First-principles data

S36W19 [#146] | r²SCAN+rVV10 | bulk modulus 59 GPa
DyO4Pa [#166] | DFT-r2SCAN | bulk modulus 206 GPa
Nb2Re3Ta2W [#224] | DFT-r2SCAN | bulk modulus 279 GPa
Ir8Ru [#139] | DFT-r2SCAN | bulk modulus 376 GPa
Ac2N3Sc [#15] | DFT-r2SCAN | bulk modulus 94 GPa
K4Mo2O12TlV [#2] | DFT-r2SCAN | bulk modulus 28 GPa
Al2Ru2Si [#139] | DFT-r2SCAN | bulk modulus 212 GPa
BaLaPd4Si4 [#123] | DFT-r2SCAN | bulk modulus 72 GPa